{"compound": "amorphous InGaZnO4", "system": "O atom (bonded to 1 In and 2 Zn; 3.72 Å from the defect) at an O vacancy holding two H (charge 0; as two H on metals; the missing O was bonded to 2 In, 1 Ga and 1 Zn; nearest metals In at 2.1 Å, Zn at 2.2 Å, Ga at 2.3 Å, In at 2.6 Å and Zn at 3.0 Å)", "method": "r²SCAN", "remark": "not checked against measurements; a learned potential made the glass; with the core hole its sign may differ", "initial-state O 1s binding energy relative to the average for oxygen in the defect-free film [eV]": -0.68, "ΔEB(O 1s, initial state) with respect to the same site in the defect-free cell [eV]": -0.02}